When substitutional sulfur next to substitutional silicon in cubic diamond (carbon) (charge -1, spin 1/2, about Cs symmetry, nucleus: Si with 3 C at 1.72 to 1.73 Å and 1 S at 1.93 Å, part of the defect, 2.73 Å from the atom with the most spin) is calculated with DFT-HSE06 (remark: the isotropic part lacks core polarization), the smallest-magnitude principal value of the ²⁹Si hyperfine tensor is -29.9 MHz, the ²⁹Si principal hyperfine coupling constant (intermediate in magnitude) is -31.4 MHz and the ²⁹Si HF tensor principal value A<sub>ii</sub> (largest in magnitude) is -34.4 MHz.
We ran DFT-HSE06 on substitutional fluorine on the carbon site next to substitutional gallium on the silicon site in 4H-silicon carbide (P6<sub>3</sub>mc, no. 186) (4H polytype, charge +1, spin 1/2, on the hexagonal site of Si and the quasi-cubic site of C, about C1 symmetry, nucleus: Si with 4 C at 1.88 to 1.89 Å, 2.91 Å from the atom with the most spin) (remark: this charge is never the stable one; the isotropic part lacks core polarization) and found that its smallest-magnitude principal value of the ²⁹Si hyperfine tensor is -29.8 MHz, its ²⁹Si principal hyperfine coupling constant (intermediate in magnitude) is -31.0 MHz and its ²⁹Si HF tensor principal value A<sub>ii</sub> (largest in magnitude) is -36.6 MHz.
We ran DFT-HSE06 on substitutional gold next to the chromium interstitial in diamond cubic silicon (charge +1, spin 1, about C3v symmetry, nucleus: Si with 4 Si at 2.36 Å, 6.1 Å from the atom with the most spin, mean of 6 alike) (remark: may be spin-contaminated; the isotropic part lacks core polarization) and found that its smallest-magnitude principal value of the ²⁹Si hyperfine tensor is 6.09 MHz, its ²⁹Si principal hyperfine coupling constant (intermediate in magnitude) is 6.40 MHz and its ²⁹Si HF tensor principal value A<sub>ii</sub> (largest in magnitude) is 11.5 MHz.
When substitutional lanthanum on the hafnium site next to substitutional lanthanum on the hafnium site in hafnon (hafnium orthosilicate) (charge 0, spin 1, about C1 symmetry, nucleus: Si with 4 O at 1.59 to 1.65 Å, 1.65 Å from the atom with the most spin) is calculated with DFT-HSE06 (remark: the defect's images may have set the spin's place; the isotropic part lacks core polarization), the smallest-magnitude principal value of the ²⁹Si hyperfine tensor is 11.7 MHz, the ²⁹Si principal hyperfine coupling constant (intermediate in magnitude) is 12.9 MHz and the ²⁹Si HF tensor principal value A<sub>ii</sub> (largest in magnitude) is 13.3 MHz.
We ran DFT-HSE06 on substitutional carbon on the nitrogen site next to substitutional silicon on the boron site in hexagonal boron nitride (at the measured lattice, charge +1, spin 1/2, about Cs symmetry, nucleus: Si with 3 N at 1.67 to 1.94 Å and 1 C at 1.74 Å, part of the defect, 1.74 Å from the atom with the most spin) (remark: the isotropic part lacks core polarization) and found that its smallest-magnitude principal value of the ²⁹Si hyperfine tensor is 29.5 MHz, its ²⁹Si principal hyperfine coupling constant (intermediate in magnitude) is 40.7 MHz and its ²⁹Si HF tensor principal value A<sub>ii</sub> (largest in magnitude) is 43.9 MHz.
We ran DFT-HSE06 on substitutional sulfur on the oxygen site next to the sodium interstitial in alpha-quartz silicon dioxide (P3<sub>2</sub>21, no. 154) (charge 0, spin 1/2, about C1 symmetry, nucleus: Si with 4 O at 1.59 to 1.62 Å, 3.14 Å from the atom with the most spin) (remark: the isotropic part lacks core polarization) and found that its smallest-magnitude principal value of the ²⁹Si hyperfine tensor is -42.4 MHz, its ²⁹Si principal hyperfine coupling constant (intermediate in magnitude) is -42.6 MHz and its ²⁹Si HF tensor principal value A<sub>ii</sub> (largest in magnitude) is -50.8 MHz.
When substitutional phosphorus on the germanium site next to substitutional antimony on the silicon site in zinc-blende SiGe (an ordered alloy, charge +1, spin 1/2, about C3v symmetry, nucleus: Si with 4 Ge at 2.38 to 2.40 Å, 6.44 Å from the atom with the most spin, mean of 3 alike) is calculated with DFT-HSE06 (remark: rough, as it's sensitive to the k-mesh; the isotropic part lacks core polarization), the smallest-magnitude principal value of the ²⁹Si hyperfine tensor is -14.6 MHz, the ²⁹Si principal hyperfine coupling constant (intermediate in magnitude) is -16.0 MHz and the ²⁹Si HF tensor principal value A<sub>ii</sub> (largest in magnitude) is -19.0 MHz.
When antisite nitrogen on the oxygen sublattice next to antisite oxygen on the nitrogen sublattice in sinoite (disilicon dinitride oxide) (charge +1, spin 1/2, about C1 symmetry, nucleus: Si with 4 N at 1.70 to 1.72 Å, 1.7 Å from the atom with the most spin) is calculated with DFT-HSE06 (remark: the isotropic part lacks core polarization), the smallest-magnitude principal value of the ²⁹Si hyperfine tensor is 27.8 MHz, the ²⁹Si principal hyperfine coupling constant (intermediate in magnitude) is 29.9 MHz and the ²⁹Si HF tensor principal value A<sub>ii</sub> (largest in magnitude) is 31.2 MHz.
We ran DFT-HSE06 on substitutional silicon on the hafnium site next to substitutional titanium on the hafnium site in ferroelectric orthorhombic hafnium dioxide (charge +1, spin 1/2, about C1 symmetry, nucleus: Si with 6 O at 1.77 to 1.86 Å, part of the defect, 1.83 Å from the atom with the most spin) (remark: a lower, rearranged state exists; the electron may be partly the host's own; the isotropic part lacks core polarization) and found that its smallest-magnitude principal value of the ²⁹Si hyperfine tensor is 26.6 MHz, its ²⁹Si principal hyperfine coupling constant (intermediate in magnitude) is 27.3 MHz and its ²⁹Si HF tensor principal value A<sub>ii</sub> (largest in magnitude) is 28.1 MHz.
We ran DFT-HSE06 on substitutional silicon on the hafnium site next to substitutional strontium on the hafnium site in HZO (Pc, no. 7) (polar orthorhombic phase, Hf and Zr in alternate (001) planes, charge -1, spin 1/2, about C1 symmetry, nucleus: Si with 4 O at 1.66 to 1.68 Å, part of the defect, 3.02 Å from the atom with the most spin) (remark: this charge is never the stable one; the isotropic part lacks core polarization) and found that its smallest-magnitude principal value of the ²⁹Si hyperfine tensor is 13.5 MHz, its ²⁹Si principal hyperfine coupling constant (intermediate in magnitude) is 15.0 MHz and its ²⁹Si HF tensor principal value A<sub>ii</sub> (largest in magnitude) is 15.5 MHz.
When Si on Ga's site next to a vacancy of Ga in zinc-blende GaP (F-43m) (charge 0, spin 1, about Cs symmetry, nucleus: Si with 4 P at 2.23 to 2.30 Å, part of the defect, 4.55 Å from the atom with the most spin) is calculated with DFT-HSE06 (remark: the isotropic part lacks core polarization), the smallest-magnitude principal value of the ²⁹Si hyperfine tensor is 3.13 MHz, the ²⁹Si principal hyperfine coupling constant (intermediate in magnitude) is 3.46 MHz and the ²⁹Si HF tensor principal value A<sub>ii</sub> (largest in magnitude) is 3.85 MHz.